According to r2SCAN+rVV10, the band of the rock of CH3 bonded to N (the 3rd highest in wavenumber of 3 such; 4 modes per cell) at the reacting site after the step O-H* + HfCp(NMe2)3 → O-Hf(C5H5)(NMe2)2* + HNMe2 on alpha-cristobalite SiO₂ (101) surface carrying 4.9 × 10¹⁴ single silanols/cm² (computational cell 1.6 nm² in area) (remark: such values missed their lab check in r2SCAN+rVV10; the product may have lower forms) has a lowest harmonic frequency in the band of 1071 1/cm and a harmonic wave number of the uppermost mode in the band of 1105 1/cm.